Computed values

## Co3Rh2Pd4 (R-3m)
r2SCAN results
heat of formation: 0.01 eV atom⁻¹

## NiSbAsO4 (Pbam)
r2SCAN+U results
heat of formation: -1.42 eV atom⁻¹

## kesterite ZnCu2SiTe4
r2SCAN+rVV10 results
heat of formation: -0.21 eV atom⁻¹

## magnesium aluminate spinel
r2SCAN results
heat of formation: -3.25 eV atom⁻¹
expt.: formation enthalpy -2299.1 kJ/mol, or -3.4041 eV/atom (spinel, 298.15 K, about 15% inversion)

## ZnGeSe3 (P2221)
r2SCAN+rVV10 results
heat of formation: -0.51 eV atom⁻¹

## Ir8K5B8 (I4/mmm)
r2SCAN+rVV10 results
heat of formation: -0.26 eV atom⁻¹

## CdMgTe2 (P2/m)
r2SCAN results
heat of formation: -0.77 eV atom⁻¹

## TlSbTe2 (R-3m)
r2SCAN+rVV10 results
heat of formation: -0.24 eV atom⁻¹

## BaNa2O2 (P-3m1)
r2SCAN+rVV10 results
heat of formation: -1.96 eV atom⁻¹

## Al8Zn5 (I4/m)
r2SCAN results
heat of formation: 0.04 eV atom⁻¹

## Tc2RhO6 (P42/mnm)
r2SCAN results
heat of formation: -1.46 eV atom⁻¹

## ZnBeGe2As4 (Pc)
r2SCAN results
heat of formation: -0.22 eV atom⁻¹

## CeBN2 (R-3c)
r2SCAN results
heat of formation: -1.53 eV atom⁻¹

## Rb2GeO3 (Cmc21), spin polarization neglected
HSE06 results
heat of formation: -1.74 eV atom⁻¹

## ThLaCsGeS2 (P3m1)
r2SCAN+rVV10 results
heat of formation: -1.71 eV atom⁻¹

## YLuO3 (P63/mmc)
r2SCAN results
heat of formation: -3.79 eV atom⁻¹

## Bi4As3Te (Pm)
r2SCAN+rVV10 results
heat of formation: -0.02 eV atom⁻¹

## Zr2Y3RbO9 (P21/m)
PBEsol results
heat of formation: -3.35 eV atom⁻¹

## Zn3RaO4 (P2/c)
r2SCAN+rVV10 results
heat of formation: -1.87 eV atom⁻¹

## Al4Cu3Co (P4/mmm)
r2SCAN results
heat of formation: -0.30 eV atom⁻¹

## Th8GeSi7 (Cm)
r2SCAN results
heat of formation: -0.72 eV atom⁻¹

## antimony trisulfide (R-3m)
r2SCAN+D4 results
heat of formation: -0.24 eV atom⁻¹
expt.: Sb2S3 (amorphous): formation enthalpy -151 kJ/mol (298 K, orange form)

## CsAg2I3 (Pnma)
r2SCAN results
heat of formation: -0.82 eV atom⁻¹

## Al3Li5Se6I2 (I-43m)
r2SCAN+rVV10 results
heat of formation: -1.25 eV atom⁻¹